First-principles data

- borophosphosilicate glass with a 3:2:14 molar ratio of boron to phosphorus to silicon (model composition Si₂₈B₆P₄O₇₅), one HF molecule: transition-state theory on r²SCAN+rVV10 (remark: not checked against measurements; the glass is a bond-switching model; for the intact gas, which may also react with the glass; uncertain by an order of magnitude or more; a real film may be far more permeable) log10 of the permeability in mol/(m s Pa) (dilute gas, 200 °C, median over 5 cells) -14.0, log10 of the permeability in mol/(m s Pa) (dilute gas, 400 °C, median over 5 cells) -14.3, log10 of the permeability in mol/(m s Pa) (dilute gas, 900 °C, median over 5 cells) -14.5
- organosilicate glass (SiCOH) with CH3/Si = 1 (Si₂₂C₂₂O₃₃H₆₆ model), one HF molecule, bottleneck of one cell, d(center–nearest atom) = 1.89 Å in the unperturbed host, guest–host d_min = 2.02 Å for H···H: transition-state theory on r²SCAN+rVV10 (remark: not checked against measurements; the glass is a bond-switching model; a lower path may be missing; the top is approximate, as no saddle converged; uncertain by an order of magnitude or more; a real film may be far more permeable) log10 of the permeability in mol/(m s Pa) (that cell's, dilute gas, 200 °C) -11.8, log10 of the permeability in mol/(m s Pa) (that cell's, dilute gas, 400 °C) -12.2
- H-free amorphous silicon oxycarbide with 9 at.% C (Si₄₂C₁₀O₆₄ model), one N2 molecule: transition-state theory on r²SCAN on r²SCAN+rVV10 geometries (remark: not checked against measurements; the glass is a bond-switching model; for the intact gas, which may also react with the glass; uncertain by an order of magnitude or more; a real film may be far more permeable; in some cells the top is approximate, as no saddle converged) log10 of the permeability in mol/(m s Pa) (dilute gas, 25 °C, median over 5 cells) -30.4, log10 of the permeability in mol/(m s Pa) (dilute gas, 200 °C, median over 5 cells) -24.7, log10 of the permeability in mol/(m s Pa) (dilute gas, 400 °C, median over 5 cells) -21.8, log10 of the permeability in mol/(m s Pa) (dilute gas, 900 °C, median over 5 cells) -18.6
- amorphous HfAl₂O₅ network, one He atom, bottleneck geometry for a single cell: centre to nearest atom of the empty glass 1.83 Å, ring composition 4 Al, 2 Hf and 6 O, shortest guest–glass separation He···O 2.07 Å: transition-state theory on r²SCAN+rVV10 (remark: not checked against measurements; a learned potential made the glass; uncertain by an order of magnitude or more; a real film may be far more permeable) log10 of the permeability in mol/(m s Pa) (that cell's, dilute gas, 25 °C) -34.9, log10 of the permeability in mol/(m s Pa) (that cell's, dilute gas, 200 °C) -27.0, log10 of the permeability in mol/(m s Pa) (that cell's, dilute gas, 400 °C) -23.0
- fluorinated silica glass (SiOF) at 7 at.% F (simulated as Si₃₆F₈O₆₈), one H2O molecule: transition-state theory on r²SCAN+rVV10 (remark: not checked against measurements; the glass is a bond-switching model; uncertain by an order of magnitude or more; a real film may be far more permeable; in some cells one of the path's saddles is unconfirmed, so the barrier may be too low) log10 of the permeability in mol/(m s Pa) (dilute gas, 200 °C, median over 5 cells) -14.9, log10 of the permeability in mol/(m s Pa) (dilute gas, 400 °C, median over 5 cells) -14.9, log10 of the permeability in mol/(m s Pa) (dilute gas, 900 °C, median over 5 cells) -14.7
- densified amorphous SiO2, one Kr atom: transition-state theory on r²SCAN+rVV10 (remark: not checked against measurements; the glass is a bond-switching model; uncertain by an order of magnitude or more; a real film may be far more permeable) log10 of the permeability in mol/(m s Pa) (dilute gas, 25 °C, median over 5 cells) -66.9, log10 of the permeability in mol/(m s Pa) (dilute gas, 200 °C, median over 5 cells) -47.6, log10 of the permeability in mol/(m s Pa) (dilute gas, 400 °C, median over 5 cells) -37.8, log10 of the permeability in mol/(m s Pa) (dilute gas, 900 °C, median over 5 cells) -27.8
- a-SiOCN (11 at.% H, Si₄₀O₄₀N₁₈C₁₀H₁₄ supercell), one HCl molecule: transition-state theory on r²SCAN+rVV10 (remark: not checked against measurements; the glass is a bond-switching model; may hold only below about 10^3 Pa; for the intact gas, which may also react with the glass; uncertain by an order of magnitude or more; a real film may be far more permeable) log10 of the permeability in mol/(m s Pa) (dilute gas, 25 °C, median over 5 cells) -34.4
- organosilicate glass (SiCOH) with one methyl group to three Si (modelled as Si30C10O55H30), one Cl2 molecule, at one cell's bottleneck, in a ring of 9 Si and 9 O atoms, centred 2.11 Å from the nearest atom of the undisturbed glass, closest contact Cl to O 2.58 Å: transition-state theory on r²SCAN+rVV10 (remark: not checked against measurements; the glass is a bond-switching model; a lower path may be missing; uncertain by an order of magnitude or more; a real film may be far more permeable) log10 of the permeability in mol/(m s Pa) (that cell's, dilute gas, 200 °C) -25.4, log10 of the permeability in mol/(m s Pa) (that cell's, dilute gas, 400 °C) -22.6
- amorphous ZrO2, one He atom, at one cell's bottleneck, in a ring of 4 Zr and 4 O atoms, centred 0.52 Å from the nearest atom of the undisturbed glass, closest contact He to O 2.23 Å: transition-state theory on r²SCAN+rVV10 (remark: not checked against measurements; a learned potential made the glass; bonds of the glass change; uncertain by an order of magnitude or more; a real film may be far more permeable) log10 of the permeability in mol/(m s Pa) (that cell's, dilute gas, 25 °C) -46.7, log10 of the permeability in mol/(m s Pa) (that cell's, dilute gas, 200 °C) -34.4, log10 of the permeability in mol/(m s Pa) (that cell's, dilute gas, 400 °C) -28.1
- CH₂-bridged OSG (SiCOH) with CH₂ at 25% of the bridging sites (modeled as Si₃₂C₁₆O₄₈H₃₂), one Ar atom, at the limiting aperture of a single model cell, centered 1.65 Å from the closest atom of the undeformed glass, with a nearest contact of 2.33 Å from diffusant Ar to network H: transition-state theory on r²SCAN+rVV10 (remark: not checked against measurements; the glass is a bond-switching model; may hold only below about 10^5 Pa; uncertain by an order of magnitude or more; a real film may be far more permeable) log10 of the permeability in mol/(m s Pa) (that cell's, dilute gas, 25 °C) -19.4
- amorphous Al₂O₃ network, one Ar atom, at the limiting aperture of a single model cell, centered 2.03 Å from the closest atom of the undeformed glass, with a nearest contact of 2.37 Å from diffusant Ar to network Al: transition-state theory on r²SCAN+rVV10 (remark: not checked against measurements; a learned potential made the glass; bonds of the glass change; the gas only turns or shifts at the saddle; uncertain by an order of magnitude or more; a real film may be far more permeable) log10 of the permeability in mol/(m s Pa) (that cell's, dilute gas, 25 °C) -94.0, log10 of the permeability in mol/(m s Pa) (that cell's, dilute gas, 200 °C) -64.6, log10 of the permeability in mol/(m s Pa) (that cell's, dilute gas, 400 °C) -49.6
- amorphous H₁₂Si₁₀₈ (a-Si:H, 10 at.% H), one HF molecule: transition-state theory on r²SCAN on r²SCAN+rVV10 geometries (remark: not checked against measurements; a learned potential made the glass; for the intact gas, which may also react with the glass; uncertain by an order of magnitude or more; a real film may be far more permeable; in some cells a lower path may be missing, or another electronic state may be lower, or one of the path's saddles is unconfirmed, so the barrier may be too low) log10 of the permeability in mol/(m s Pa) (dilute gas, 25 °C, median over 5 cells) -56.7, log10 of the permeability in mol/(m s Pa) (dilute gas, 200 °C, median over 5 cells) -41.1, log10 of the permeability in mol/(m s Pa) (dilute gas, 400 °C, median over 5 cells) -33.2
- amorphous HfO₂ network, one Ar atom: transition-state theory on PBE0-D3(BJ) on r²SCAN+rVV10 geometries (remark: not checked against measurements; a learned potential made the glass; uncertain by an order of magnitude or more; a real film may be far more permeable; in some cells a lower path may be missing) log10 of the permeability in mol/(m s Pa) (dilute gas, 25 °C, median over 5 cells) -104.9, log10 of the permeability in mol/(m s Pa) (dilute gas, 200 °C, median over 5 cells) -71.4, log10 of the permeability in mol/(m s Pa) (dilute gas, 400 °C, median over 5 cells) -54.3
- amorphous Ta₂O₅ network, one H2 molecule: transition-state theory on rev-vdW-DF2 on r²SCAN+rVV10 geometries (remark: not checked against measurements; a learned potential made the glass; uncertain by an order of magnitude or more; a real film may be far more permeable; in some cells a lower path may be missing, or the top is approximate, as no saddle converged) log10 of the permeability in mol/(m s Pa) (dilute gas, 25 °C, median over 5 cells) -36.5, log10 of the permeability in mol/(m s Pa) (dilute gas, 200 °C, median over 5 cells) -28.1, log10 of the permeability in mol/(m s Pa) (dilute gas, 400 °C, median over 5 cells) -23.8
- amorphous SiO_x (x = 1.5) in a supercell of composition Si₄₄O₆₆, one H2O molecule: transition-state theory on r²SCAN+rVV10 (remark: not checked against measurements; the glass is a bond-switching model; uncertain by an order of magnitude or more; a real film may be far more permeable) log10 of the permeability in mol/(m s Pa) (dilute gas, 200 °C, median over 5 cells) -19.2, log10 of the permeability in mol/(m s Pa) (dilute gas, 400 °C, median over 5 cells) -18.2, log10 of the permeability in mol/(m s Pa) (dilute gas, 900 °C, median over 5 cells) -17.1
- sp²-bonded amorphous BN, one HF molecule, one amorphous cell, at its B9N9 ring bottleneck, nearest atom 2.15 Å from the center in the gas-free matrix, minimum penetrant–matrix distance H–N 1.45 Å: transition-state theory on r²SCAN+rVV10 (remark: not checked against measurements; the glass is a bond-switching model; may hold only below about 10^2 Pa; for the intact gas, which may also react with the glass; uncertain by an order of magnitude or more; a real film may be far more permeable) log10 of the permeability in mol/(m s Pa) (that cell's, dilute gas, 25 °C) -16.9
- amorphous Si₄O₅N₂ network, one Kr atom: transition-state theory on rev-vdW-DF2 on r²SCAN+rVV10 geometries (remark: not checked against measurements; a learned potential made the glass; uncertain by an order of magnitude or more; a real film may be far more permeable) log10 of the permeability in mol/(m s Pa) (dilute gas, 25 °C, median over 5 cells) -64.4, log10 of the permeability in mol/(m s Pa) (dilute gas, 200 °C, median over 5 cells) -45.8, log10 of the permeability in mol/(m s Pa) (dilute gas, 400 °C, median over 5 cells) -36.4, log10 of the permeability in mol/(m s Pa) (dilute gas, 900 °C, median over 5 cells) -26.9
- a-SiC:H with 42 at.% H (modeled as Si₄₀C₄₄H₆₀), one CO2 molecule, single-cell bottleneck, ring: 9 Si + 9 C, centre to nearest atom of unperturbed glass: 1.19 Å, shortest contact: C–H 1.90 Å: transition-state theory on r²SCAN+rVV10 (remark: not checked against measurements; the glass is a bond-switching model; for the intact gas, which may also react with the glass; uncertain by an order of magnitude or more; a real film may be far more permeable) log10 of the permeability in mol/(m s Pa) (that cell's, dilute gas, 25 °C) -53.2, log10 of the permeability in mol/(m s Pa) (that cell's, dilute gas, 200 °C) -39.5, log10 of the permeability in mol/(m s Pa) (that cell's, dilute gas, 400 °C) -32.5
- amorphous Al₂SiO₅ network, one He atom: transition-state theory on r²SCAN+rVV10 (remark: not checked against measurements; a learned potential made the glass; uncertain by an order of magnitude or more; a real film may be far more permeable) log10 of the permeability in mol/(m s Pa) (dilute gas, 25 °C, median over 5 cells) -29.8, log10 of the permeability in mol/(m s Pa) (dilute gas, 200 °C, median over 5 cells) -23.7, log10 of the permeability in mol/(m s Pa) (dilute gas, 400 °C, median over 5 cells) -20.7, log10 of the permeability in mol/(m s Pa) (dilute gas, 900 °C, median over 5 cells) -17.5
- a-SiBCN (8 at.% H, Si₂₈B₂₄N₅₄C₈H₁₀ supercell), one Kr atom: transition-state theory on rev-vdW-DF2 on r²SCAN+rVV10 geometries (remark: not checked against measurements; the glass is a bond-switching model; uncertain by an order of magnitude or more; a real film may be far more permeable) log10 of the permeability in mol/(m s Pa) (dilute gas, 200 °C, median over 5 cells) -39.0, log10 of the permeability in mol/(m s Pa) (dilute gas, 400 °C, median over 5 cells) -31.7
- hydrogenated amorphous silicon carbon nitride (SiCN:H) with 39 at.% H (model composition Si₃₆N₂₂C₂₈H₅₄), one HF molecule: transition-state theory on rev-vdW-DF2 on r²SCAN+rVV10 geometries (remark: not checked against measurements; the glass is a bond-switching model; may hold only below about 10^-1 Pa; for the intact gas, which may also react with the glass; uncertain by an order of magnitude or more; a real film may be far more permeable; in some cells a lower path may be missing, or the barrier is only a lower bound for its path, or the top is approximate, as no saddle converged, or what the saddle joins is unconfirmed) log10 of the permeability in mol/(m s Pa) (dilute gas, 25 °C, median over 5 cells) -12.8
- BSG dielectric containing four boron atoms per 15 silicon atoms (represented by Si₃₀B₈O₇₂), one Ar atom, bottleneck site of one cell, centred 2.34 Å from the nearest atom of the original gas-free glass, encircled by 7 Si, 3 B and 10 O ring atoms, nearest contact argon to boron at 2.71 Å: transition-state theory on r²SCAN+rVV10 (remark: not checked against measurements; the glass is a bond-switching model; uncertain by an order of magnitude or more; a real film may be far more permeable) log10 of the permeability in mol/(m s Pa) (that cell's, dilute gas, 200 °C) -18.3, log10 of the permeability in mol/(m s Pa) (that cell's, dilute gas, 400 °C) -16.8, log10 of the permeability in mol/(m s Pa) (that cell's, dilute gas, 900 °C) -15.3
- hydrogenated a-C containing 36 atom % H (C₉₆H₅₄ supercell), one triplet O2 molecule, at the diffusion bottleneck of one model cell, within a ring of 17 carbon atoms, centred 1.63 Å from the nearest atom of the undistorted glass, with a closest contact of 1.96 Å between O and H: transition-state theory on r²SCAN+rVV10 (remark: not checked against measurements; the glass is a bond-switching model; the search can miss sites where the gas takes an electron or reacts; may hold only below about 10^5 Pa; a lower path may be missing; uncertain by an order of magnitude or more; a real film may be far more permeable) log10 of the permeability in mol/(m s Pa) (that cell's, dilute gas, 25 °C) -39.4
- hydrogenated amorphous silicon carbon nitride (SiCN:H) with 21 at.% H (model composition Si₄₆N₃₂C₂₆H₂₈), one NH3 molecule: transition-state theory on PBE0-D3(BJ) on r²SCAN+rVV10 geometries (remark: not checked against measurements; the glass is a bond-switching model; may hold only below about 10^0 Pa; for the intact gas, which may also react with the glass; uncertain by an order of magnitude or more; a real film may be far more permeable; in some cells one of the path's saddles is unconfirmed, so the barrier may be too low, or a lower path may be missing, or counted from a lower form of the glass) log10 of the permeability in mol/(m s Pa) (dilute gas, 25 °C, median over 5 cells) -46.9
- porous organosilicate glass (SiCOH) with two methyl groups to three Si (modelled as Si27C18O45H54), one H2O molecule, at one cell's bottleneck, centred 1.65 Å from the nearest atom of the undisturbed glass, closest contact H to H 2.36 Å: transition-state theory on r²SCAN+rVV10 (remark: this method missed its lab check on average over such films; the glass is a bond-switching model; a lower path may be missing; uncertain by an order of magnitude or more; a real film may be far more permeable) log10 of the permeability in mol/(m s Pa) (that cell's, dilute gas, 200 °C) -12.3, log10 of the permeability in mol/(m s Pa) (that cell's, dilute gas, 400 °C) -12.7
- hydrogenated silicon nitride glass (SiN:H, H atomic fraction 20%) represented by Si₄₄N₆₂H₂₆, one Ne atom: transition-state theory on r²SCAN on r²SCAN+rVV10 geometries (remark: not checked against measurements; the glass is a bond-switching model; uncertain by an order of magnitude or more; a real film may be far more permeable; in some cells the barrier is only a lower bound for its path, or the top is approximate, as no saddle converged) log10 of the permeability in mol/(m s Pa) (dilute gas, 25 °C, median over 5 cells) -35.9, log10 of the permeability in mol/(m s Pa) (dilute gas, 200 °C, median over 5 cells) -27.8, log10 of the permeability in mol/(m s Pa) (dilute gas, 400 °C, median over 5 cells) -23.7
- amorphous SiO₂ (OH/Si = 1/6, modeled as Si₃₆O₇₅H₆), one HF molecule, one amorphous cell, at its Si9O9 ring bottleneck, nearest atom 2.17 Å from the center in the gas-free matrix, minimum penetrant–matrix distance H–O 1.73 Å: transition-state theory on r²SCAN+rVV10 (remark: not checked against measurements; the glass is a bond-switching model; may hold only below about 10^1 Pa; uncertain by an order of magnitude or more; a real film may be far more permeable) log10 of the permeability in mol/(m s Pa) (that cell's, dilute gas, 25 °C) -13.0
- amorphous Si₂N₂O network, one H2O molecule, at the limiting aperture of a single model cell, centered 1.94 Å from the closest atom of the undeformed glass, with a nearest contact of 1.62 Å from diffusant H to network O: transition-state theory on r²SCAN+rVV10 (remark: not checked against measurements; a learned potential made the glass; may hold only below about 10^2 Pa; for the intact gas, which may also react with the glass; the gas reacts beyond the saddle; uncertain by an order of magnitude or more; a real film may be far more permeable) log10 of the permeability in mol/(m s Pa) (that cell's, dilute gas, 25 °C) -56.7
- amorphous TiO₂ network, one H2O molecule: transition-state theory on rev-vdW-DF2 on r²SCAN+rVV10 geometries (remark: not checked against measurements; a learned potential made the glass; for the intact gas, which may also react with the glass; uncertain by an order of magnitude or more; a real film may be far more permeable; in some cells the gas reacts beyond the saddle, or a lower path may be missing, or the gas only turns or shifts at the saddle) log10 of the permeability in mol/(m s Pa) (dilute gas, 200 °C, median over 5 cells) -33.7, log10 of the permeability in mol/(m s Pa) (dilute gas, 400 °C, median over 5 cells) -28.5
- amorphous Ga2O3, one He atom: transition-state theory on r²SCAN on r²SCAN+rVV10 geometries (remark: not checked against measurements; a learned potential made the glass; uncertain by an order of magnitude or more; a real film may be far more permeable) log10 of the permeability in mol/(m s Pa) (dilute gas, 25 °C, median over 5 cells) -39.0, log10 of the permeability in mol/(m s Pa) (dilute gas, 200 °C, median over 5 cells) -29.5, log10 of the permeability in mol/(m s Pa) (dilute gas, 400 °C, median over 5 cells) -24.7
- amorphous Nb₂O₅ network, one Ar atom, one amorphous cell, at its Nb6O6 ring bottleneck, nearest atom 2.04 Å from the center in the gas-free matrix, minimum penetrant–matrix distance Ar–O 2.71 Å: transition-state theory on r²SCAN+rVV10 (remark: not checked against measurements; a learned potential made the glass; bonds of the glass change; uncertain by an order of magnitude or more; a real film may be far more permeable) log10 of the permeability in mol/(m s Pa) (that cell's, dilute gas, 25 °C) -29.2, log10 of the permeability in mol/(m s Pa) (that cell's, dilute gas, 200 °C) -23.7, log10 of the permeability in mol/(m s Pa) (that cell's, dilute gas, 400 °C) -20.9